Calculated properties

ZnIn4As4S (space group R3m) | HSE12s | computed minimum direct energy gap: 0.589 eV | directional harmonic mean hole mass ⟨1/m_h*⟩⁻¹: 0.125 m₀
Ti₂Ge₃C₅ (space group R3m) | r2SCAN | softest optical mode frequency at q = 0 (negative if unstable): 87.33 cm-1 | mean phonon thermal conductivity κ_ph at a temperature of 300 K: 92.52 W m-1 K-1 | κ_ph(300 K) perpendicular to the c axis: 117.3 W m-1 K-1 | isotropic average of the lattice thermal conductivity tensor at 300 K in the absence of isotopic disorder: 150.1 W m-1 K-1
TaNb2 (space group Cmmm) | r2SCAN | computed energy band gap: 0.00 eV
Ca₂TeCl₂ (space group P3̄m1) | LDA | m_e*: 0.51 m₀
BaCaZnTe₃ (space group Cmcm) | r2SCAN | computed energy band gap: 1.74 eV
LiBeP (space group F4̄3m) | PBEsol | elastic stiffness constant C44: 59.28 GPa | VRH Poisson's ratio: 0.190 | v_L (polycrystal): 8.871 km/s | polycrystalline transverse sound velocity: 5.489 km/s | Debye temperature from elastic constants: 773.5 K
Ba₂Mg₃In (space group R3̄m) | r2SCAN (remark: without LO-TO splitting) | maximum zone-center phonon frequency (no LO-TO splitting): 216 cm-1
Cs₃K₂AuSb₂ (space group R3̄m), +2.4% isotropic strain within the (0001) plane | PBEsol | softest optical mode frequency at q = 0 (negative if unstable): 30.32 cm-1 | average ε_∞: 7.401 | direction-averaged n(0): 2.720
Y₃Au₂CuAl₃ (space group P6̄2m) | MACE-MPA-0 (machine-learned potential) | elastic stiffness constant C44: 56.17 GPa | VRH Poisson's ratio: 0.305 | v_L (polycrystal): 4.273 km/s | polycrystalline transverse sound velocity: 2.264 km/s | Debye temperature from elastic constants: 274.4 K
InGaScAsS₃ (space group Cm) | r²SCAN+D3(BJ)-ATM (remark: doubtful) | average ε_∞: 6.284 | direction-averaged n(0): 2.507
KRb₂InF₄ (space group Pm) | PBEsol | Rb-site bond length averaged over the 4 nearest neighbours: 2.779 Å
Cu₂TiCl₆ (space group R3) | r²SCAN+D3(BJ) (remark: doubtful) | directional harmonic mean hole mass ⟨1/m_h*⟩⁻¹: 1.472 m₀
Rb₂AsCl₅ (space group I4mm) | PET-MAD-S 1.6 (machine-learned potential) | B_0: 14 GPa
Mg₃Zn₃S₄Se₂ (space group P3m1) | PBEsol | volume per atom: 22.0 A^3/atom
Ba₃FeBi₂O₉ (space group P3̄m1), +6.75% shear deformation between [112̄0] and [11̄00] | PBEsol | total magnetic moment per atom: 0.23 μB/atom
Mo₂Si (space group P3̄m1) | HSE06 | E_f: -0.03 eV per atom